CuTe2I (space group P2_1/c, #14), (001) facet
functional: the study of adsorption in HSE06+D4 (starting from r2SCAN+rVV10's structures)
adsorption energy of CO by HSE06+D4: -0.15 eV